Computed values

[HSE06] NbPtCu4 (F-43m), Au_Cu defect, substitution level 1/16: density of states within about 0.4 eV of the Fermi level = 0.369 states/eV per atom
[r2SCAN] YMn6Ge6 (P6/mmm), As_Ge defect (site 2 of 3), with 5.56% arsenic: lattice constant a = 5.176 Å, lattice constant c = 8.155 Å, mean distance from the doped site to its 6 nearest neighbours = 2.494 Å, change in volume per atom = 0.093 %
[revTPSS] GaSb (gallium(III) antimonide), neutral Ar_i defect, 32-atom supercell, Sb-rich conditions (remark: doubtful: it includes the strain energy of another functional's geometry): formation energy = 3.0 eV
[r2SCAN] Y3Au2Al3 (P31m), Ni_Au defect, substitution level 1/6: lattice constant a = 7.227 Å, lattice constant c = 3.903 Å, mean distance from the doped site to its 9 nearest neighbours = 2.846 Å, change in volume per atom = -1.614 %
[PBEsol] Mg4Pd3Au(11-20) surface (R-3m), 6.7 Å thick: work function = 4.2 eV
[r2SCAN+SOC] CaMgAu2(110) surface (P4/mmm), 12.1 Å thick (remark: doubtful: it includes the strain energy of another functional's geometry): surface energy = 0.8 J/m²
[r2SCAN] Fe2ZrSi2(100) surface (I4/mmm), 3.8 Å thick: theoretical band gap = 0.0 eV
[rev-vdW-DF2] ZrNi2Te3 (P21/m): theoretical band gap = 0.0 eV
[PBEsol] EuPtGe3 (I4mm), (100) surface, 6.7 Å film (remark: doubtful): density of states within about 0.2 eV of the Fermi level = 1.114 states/eV per atom
[HSE06] Sc4In3N7 (Imm2), Pb_In defect (site 3 of 3), substitution level 1/6: theoretical widest gap near the Fermi level = 1.121 eV, theoretical gap between filled and empty levels = 0.000 eV
[HSEsol] ZrRh2(100) surface (Pnma), 8.3 Å thick: work function = 3.9 eV
[PBEsol] Sc3Ir2Sn (P4/mmm): lowest optical phonon at the zone centre (negative if imaginary) = 63.34 cm⁻¹
[r2SCAN] La2Zn3Al6(10-10) surface (P-62m), 6.7 Å thick: work function = 3.7 eV
[B3LYP] LiNbO3-type zinc tin trioxide (R3c): theoretical widest gap near the Fermi level = 3.397 eV, theoretical gap between filled and empty levels = 3.397 eV; vs experiment: band gap = 3.4 eV
[r2SCAN] Hg2Zn4S3Se3 (P1), Cl_S defect (site 2 of 3), substitution level 1/6: theoretical widest gap near the Fermi level = 0.590 eV, theoretical gap between filled and empty levels = 0.000 eV
[rev-vdW-DF2] ordered Hf0.25Zr0.25Ti1.5Ge (Amm2) (remark: doubtful: it includes the strain energy of another functional's geometry): energy of mixing from ZrTi3Ge2 and HfTi3Ge2 in the I4mm structure = 0.230 meV/atom
[PBEsol] kappa-Co3AlC (Pm-3m), Si_Al defect, with 12.5% silicon: density of states within about 0.4 eV of the Fermi level = 0.727 states/eV per atom
[PET-MAD-S 1.6 (machine-learned potential)] TiPtGa (P63/mmc), Hf_Ti defect, substitution level 1/12: substitution energy = -0.1 eV
[MS-B86bl] ordered Cd0.5Zn0.5S0.75Se0.25 (Fmm2), neutral S_i defect, 32-atom cell, chemical potentials of the pure elements (remark: doubtful: it includes the strain energy of another functional's geometry): formation energy = 1.7 eV
[sX-LDA] YbBr2 (ytterbium dibromide) (Pnnm), (110) facet, 9.3 Å thick (remark: 4f levels left out): electron affinity = 3.2 eV
[WC] CsSbF4 (cesium tetrafluoroantimonate) (C2), Br_F defect (1-fold site), substitution level 1/16 (remark: doubtful: it includes the strain energy of another functional's geometry): substitution energy = 2.2 eV
[HSE06] Sc2InHf2N5 (C2/m), neutral O_i defect, 30 atoms/cell: density of states within about 0.4 eV of the Fermi level = 0.165 states/eV per atom
[SG4] NiAgCu4Al2(11-20) surface (R3m), 6.2 Å thick: work function = 4.6 eV
[HSE06] ordered Ag3In0.5Al0.5 (R-3), neutral Vac_In defect, 32 atoms/cell: density of states within about 0.4 eV of the Fermi level = 0.263 states/eV per atom